DFT results

| Crystal | Symmetry | System | Theory | Remark | Substitutional energy [eV] |
|---|---|---|---|---|---|
| Al3 Ga2 O8 | C2/m | substitutional N on the O site (site 1 of 3), 1 out of 16 | SevenNet-0 (machine-learned potential) | - | 4.80 |
| TiMo2 | Fd-3m | Mn substituting for Mo, 1 in 16 | SOGGA11 | - | -0.19 |
| In2SeS | P63mc | Sn substituting for In (site 1 of 4), 1 in 24 | rVV10 | doubtful | 0.97 |
| BeCdSn2As4 | I-4 | Si substituting for Sn (site 2 of 2), 1 in 8 | PBEsol | - | -0.06 |